Calculated properties

Crystal  System  Functional  Remark  Result
I atom transfer from adsorbed MoI₃ to the Si-terminated Mo₃Si(110) surface, leaving MoI₂*  -  harmonic transition-state theory on RPBE//rev-vdW-DF2  -  decadic logarithm of the forward rate coefficient in s⁻¹ at 200 °C 10.1; decadic logarithm of the forward rate coefficient in s⁻¹ at 300 °C 10.4; decadic logarithm of the forward rate coefficient in s⁻¹ at 400 °C 10.7; log₁₀(k_−1/s⁻¹), reverse step, per site with θ = 1 for each reacting adsorbate, T = 300 °C 10.3
reaction AlH3(N(CH3)3)* → AlH2(N(CH3)3)* + H* on Al/Ni-terminated NiAl(110) precovered with 8.5 CO per nm²  simulation cell of 0.94 nm² in the surface plane  harmonic transition-state theory on rev-vdW-DF2  this method missed its lab check on clean surfaces' barriers; the saddle has no imaginary mode on a rigid slab; the layer rearranges into a higher form than its reference, and a lower one may exist; may be too fast, as any rise to the separated fragments isn't counted  decadic logarithm of the forward rate coefficient in s⁻¹ at 200 °C 10.3; decadic logarithm of the forward rate coefficient in s⁻¹ at 300 °C 10.6; decadic logarithm of the forward rate coefficient in s⁻¹ at 400 °C 10.8; log10 of the reactive uptake coefficient at 300 °C, excluding site blocking by the layer -1.8
reaction Al(N(CH3)2)I2* → AlI2* + N(CH3)2* on Al-terminated θ-CuAl2(001)  -  harmonic transition-state theory on optB88-vdW//rev-vdW-DF2  the same calculation in rev-vdW-DF2 missed its lab check on barriers  decadic logarithm of the forward rate coefficient in s⁻¹ at 200 °C 4.5; decadic logarithm of the forward rate coefficient in s⁻¹ at 300 °C 6.1; decadic logarithm of the forward rate coefficient in s⁻¹ at 400 °C 7.2; log₁₀(k_−1/s⁻¹), reverse step, per site with θ = 1 for each reacting adsorbate, T = 300 °C 7.3; log10 of the reactive uptake coefficient per gas-surface collision at T = 300 °C 0.0
the reaction CHNH* → CNH* + H* on Ru(10-11)  -  harmonic transition-state theory on rev-vdW-DF2  this method missed its lab check on barriers  decadic logarithm of the forward rate coefficient in s⁻¹ at 200 °C 7.0; decadic logarithm of the forward rate coefficient in s⁻¹ at 300 °C 8.2; decadic logarithm of the forward rate coefficient in s⁻¹ at 400 °C 9.0; log₁₀(k_−1/s⁻¹), reverse step, per site with θ = 1 for each reacting adsorbate, T = 300 °C 5.9
Si₃H₈(ads) → SiH₃SiH₂SiH₂(ads) + H(ads) on C54-TiSi₂(131) (Si/Ti termination, a < b < c)  -  harmonic transition-state theory on r2SCAN+rVV10//rev-vdW-DF2  the same calculation in rev-vdW-DF2 missed its lab check on barriers; it probably has a faster way to split  decadic logarithm of the forward rate coefficient in s⁻¹ at 200 °C 11.2; decadic logarithm of the forward rate coefficient in s⁻¹ at 300 °C 11.7; decadic logarithm of the forward rate coefficient in s⁻¹ at 400 °C 12.0; log10 of the reactive uptake coefficient per gas-surface collision at T = 300 °C 0.0
CH₃O* → HCHO* + H* on Mo(321)  -  harmonic transition-state theory on optB88-vdW//rev-vdW-DF2  the same calculation in rev-vdW-DF2 missed its lab check on barriers  decadic logarithm of the forward rate coefficient in s⁻¹ at 200 °C 5.4; decadic logarithm of the forward rate coefficient in s⁻¹ at 300 °C 6.6; decadic logarithm of the forward rate coefficient in s⁻¹ at 400 °C 7.5; log₁₀(k_−1/s⁻¹), reverse step, per site with θ = 1 for each reacting adsorbate, T = 300 °C 5.8
CH₃NHCH₂* → CH₃NHCH* + H* on Ir(111)  -  harmonic transition-state theory on r2SCAN+rVV10//rev-vdW-DF2  the same calculation in rev-vdW-DF2 missed its lab check on barriers  decadic logarithm of the forward rate coefficient in s⁻¹ at 200 °C 10.0; decadic logarithm of the forward rate coefficient in s⁻¹ at 300 °C 10.5; decadic logarithm of the forward rate coefficient in s⁻¹ at 400 °C 10.9; log₁₀(k_−1/s⁻¹), reverse step, per site with θ = 1 for each reacting adsorbate, T = 300 °C 7.2
SiI₃CH₃* dissociation to CH₃* + SiI₃* on Si-terminated MoSi₂(112) (tetragonal phase)  -  harmonic transition-state theory on optB88-vdW//rev-vdW-DF2  the same calculation in rev-vdW-DF2 missed its lab check on barriers; the surface itself rearranges; only an estimate, as no saddle converged; further bonds break past the saddle  decadic logarithm of the forward rate coefficient in s⁻¹ at 200 °C 9.7; decadic logarithm of the forward rate coefficient in s⁻¹ at 300 °C 10.3; decadic logarithm of the forward rate coefficient in s⁻¹ at 400 °C 10.7; log₁₀(k_−1/s⁻¹), reverse step, per site with θ = 1 for each reacting adsorbate, T = 300 °C -0.8; log10 of the reactive uptake coefficient per gas-surface collision at T = 300 °C -0.2
surface reaction Rh(PF₃)₃_ads → Rh(PF₃)₂_ads + PF₃_ads over Rh(111)  -  harmonic transition-state theory on rev-vdW-DF2  this method missed its lab check on barriers; a bond is so stretched that an adsorbate may be little more than its pieces; the path may not begin at the reactant's pose; no saddle, as the path falls straight to the products  decadic logarithm of the forward rate coefficient in s⁻¹ at 200 °C 12.5; decadic logarithm of the forward rate coefficient in s⁻¹ at 300 °C 12.5; decadic logarithm of the forward rate coefficient in s⁻¹ at 400 °C 12.5
loss of hydrogen to the surface, cyclo[CH₂CH₂CH₂CHCH]* → cyclo[CH₂CH₂CHCHCH]* + H*, on Ru/Si-terminated CsCl-type RuSi(110)  -  harmonic transition-state theory on optB88-vdW//rev-vdW-DF2  the same calculation in rev-vdW-DF2 missed its lab check on barriers  decadic logarithm of the forward rate coefficient in s⁻¹ at 200 °C 2.9; decadic logarithm of the forward rate coefficient in s⁻¹ at 300 °C 4.6; decadic logarithm of the forward rate coefficient in s⁻¹ at 400 °C 5.9; log₁₀(k_−1/s⁻¹), reverse step, per site with θ = 1 for each reacting adsorbate, T = 300 °C 7.5; log10 of the reactive uptake coefficient per gas-surface collision at T = 300 °C -4.6
the reaction CH3CH* → CH3C* + H* on Si-terminated CoSi2(111)  -  harmonic transition-state theory on optB88-vdW//rev-vdW-DF2  the same calculation in rev-vdW-DF2 missed its lab check on barriers  decadic logarithm of the forward rate coefficient in s⁻¹ at 200 °C -0.3; decadic logarithm of the forward rate coefficient in s⁻¹ at 300 °C 2.2; decadic logarithm of the forward rate coefficient in s⁻¹ at 400 °C 3.9; log₁₀(k_−1/s⁻¹), reverse step, per site with θ = 1 for each reacting adsorbate, T = 300 °C 6.8
the reaction CHNH* → HCN* + H* on Al/Co-terminated CoAl(110)  -  harmonic transition-state theory on rev-vdW-DF2  this method missed its lab check on barriers  decadic logarithm of the forward rate coefficient in s⁻¹ at 200 °C 1.2; decadic logarithm of the forward rate coefficient in s⁻¹ at 300 °C 3.3; decadic logarithm of the forward rate coefficient in s⁻¹ at 400 °C 4.8; log₁₀(k_−1/s⁻¹), reverse step, per site with θ = 1 for each reacting adsorbate, T = 300 °C -2.2
reaction Pt(MeCp)(CH3)3* → Pt(MeCp)(CH3)2* + CH3* on Si-terminated PtSi(011) (axes b < a < c) precovered with 3.8 N(CH3)2 per nm²  simulation cell of 1.58 nm² in the surface plane  harmonic transition-state theory on optB88-vdW//rev-vdW-DF2  the same calculation in rev-vdW-DF2 missed its lab check on clean surfaces' barriers; may be too fast, as any rise to the separated fragments isn't counted  decadic logarithm of the forward rate coefficient in s⁻¹ at 200 °C 6.3; decadic logarithm of the forward rate coefficient in s⁻¹ at 300 °C 7.4; decadic logarithm of the forward rate coefficient in s⁻¹ at 400 °C 8.1; log10 of the reactive uptake coefficient at 300 °C, excluding site blocking by the layer -5.0
SiCl₂N(CH₃)₂* → N(CH₃)₂* + SiCl₂* on the Si-terminated TiSi(210) surface (b < c < a)  -  harmonic transition-state theory on optB88-vdW//rev-vdW-DF2  the same calculation in rev-vdW-DF2 missed its lab check on barriers  decadic logarithm of the forward rate coefficient in s⁻¹ at 200 °C 6.5; decadic logarithm of the forward rate coefficient in s⁻¹ at 300 °C 7.7; decadic logarithm of the forward rate coefficient in s⁻¹ at 400 °C 8.6; log₁₀(k_−1/s⁻¹), reverse step, per site with θ = 1 for each reacting adsorbate, T = 300 °C 10.8
fragmentation of surface-bound CH₃NH into CH₃ and NH adsorbates on NiSi(010) (Ni and Si in the terminating layer, unit cell edges b < a < c)  -  harmonic transition-state theory on RPBE//rev-vdW-DF2  -  decadic logarithm of the forward rate coefficient in s⁻¹ at 200 °C -6.1; decadic logarithm of the forward rate coefficient in s⁻¹ at 300 °C -2.7; decadic logarithm of the forward rate coefficient in s⁻¹ at 400 °C -0.4; log₁₀(k_−1/s⁻¹), reverse step, per site with θ = 1 for each reacting adsorbate, T = 300 °C -10.8
F–H bond cleavage in adsorbed HF, leaving F* and H*, on NbSi₂(101̄2) with Si termination  -  harmonic transition-state theory on RPBE//rev-vdW-DF2  -  decadic logarithm of the forward rate coefficient in s⁻¹ at 200 °C 9.2; decadic logarithm of the forward rate coefficient in s⁻¹ at 300 °C 9.6; decadic logarithm of the forward rate coefficient in s⁻¹ at 400 °C 9.8; log₁₀(k_−1/s⁻¹), reverse step, per site with θ = 1 for each reacting adsorbate, T = 300 °C 0.3; log10 of the reactive uptake coefficient per gas-surface collision at T = 300 °C -4.0